Computed values

## adsorbate-free W(110) against non-crystalline Si3N4 with 4.3 NH2 and 4.3 NH per square nanometre, initial uptake of AlCl3 after the inhibitor aniline (100 Pa; a full layer wherever it stays), partial pressure of the precursor: 10 Pa
transition-state theory on optB88-vdW//r2SCAN+rVV10 (no better than guessing on published processes) results
remark: r2SCAN+rVV10 missed its lab check on sticking probabilities; first steps on ideal surfaces, not a film's selectivity; one patch of a glass that a learned potential made; the slab has a lower form; this approach missed its lab check on selectivity; uptake on Si3N4 may be too high; uptake on W(110) may be too high
log10[uptake rate on W(110) / uptake rate on Si3N4] at 150 °C: 0.0
log10[uptake rate on W(110) / uptake rate on Si3N4] at 250 °C: 0.0
log10[uptake rate on W(110) / uptake rate on Si3N4] at 350 °C: 0.0